First-principles data

According to HSE06-D3//r2SCAN+rVV10, NF3 adsorbed on amorphous SiO2 with 4.1 Si-CH3 per nm² (coverage 0.69 per nm², intact) (remark: not checked against measurements; one small patch, and a learned potential made the glass; at best metastable, as a reacted form is lower in r2SCAN+rVV10) has a binding energy to the surface (negative if bound) of -0.20 eV.
According to DFT-PBEsol, the Al vacancy on Al-terminated A15 Mo3Al(110) (bulk-terminated, minimum-surface-energy termination) (remark: the same calculation in r2SCAN missed its lab check on pure metals' adatoms; this ideal face wouldn't be stable in equilibrium) has a barrier height for migration along the [001] direction of 2.11 eV, an activation energy for diffusion along [001] (formation + migration), stoichiometric crystal at 300 °C of 3.53 eV, a hopping barrier across [001] of 2.12 eV and a sum of formation and migration energies for diffusion across [001], stoichiometric composition at 300 °C of 3.54 eV.
At the rev-vdW-DF2 level, the band of the Mo-F stretch of F bonded to Mo (one mode per cell) at the reacting site after the step MoF6 → MoF5* + F* on bare Ru(0001) (1.0 nm² cell) (remark: such values missed their lab check in r2SCAN+rVV10; the product may have lower forms) shows a harmonic frequency of 659 cm⁻¹.
At the HSE06 on r2SCAN+rVV10 geometries level, zinc blende AlN with B on 8.33% of the cation sites (stress-free, one quasi-random Al44B4N48 cell) (remark: not checked against measurements) shows a relative energy (wurtzite phase = 0) of 42.9 meV per formula unit.
According to detailed balance with unit sticking on optB88-vdW//rev-vdW-DF2, Al(N(CH3)2)2Br* on Al-terminated Al3Ta(110) (remark: the same calculation in rev-vdW-DF2 missed its lab check on binding energies) has a lg(k_des/s⁻¹) at T = 200 °C of -13.0, a lg(k_des/s⁻¹) at T = 300 °C of -7.2 and a lg(k_des/s⁻¹) at T = 400 °C of -3.3.
At the DFT-r2SCAN level, oxygen interstitial (O_i) in a-In-Ga-Zn-O with In:Ga:Zn = 1:3:6 (charge -2, as an oxide ion, with O bonded to Ga at 1.80 Å, Zn at 1.88 Å, Zn at 1.99 Å) (remark: a learned potential made the glass) shows a highest harmonic vibrational frequency of the defect atoms (host fixed) of 705 cm⁻¹ and a Bader charge on that O atom of -1.29 e.
According to HSE06 ΔSCF, a Si atom (bonded to 1 H at 1.61 Å and 3 Si at 2.32 to 2.34 Å; bonded to the added H; 9.1 Å into the Si from the interface) at interstitial H (charge +1; 8.3 Å into the Si from the interface) in a stack of Si3N4/Si(001) stack (remark: atoms' shifts narrowly missed their lab check; one small model of the interface; the frozen core made Si's shifts 12% too large in test molecules) has a Si 2p BE shift (zero at the mean line inside defect-free Si) of 1.08 eV.
According to rev-vdW-DF2//r2SCAN+rVV10, the reaction H2O(g) → OH* + H* (dissociative adsorption; OH goes to the Ga atom and H to the N atom) at two top atoms that surface each other across a trough (bare Ga and bare N) on bare GaN(10-10) surface (1.32 nm² surface cell) (remark: not checked against measurements) has an E(product) − E(separated reactants) of -1.93 eV.